Computed values

When Cl substituting for S in Pb3SSe2 (C2/c) (1 in 6) is calculated with SevenNet-l3i5 (machine-learned potential), the ΔE_sub is -0.76 eV.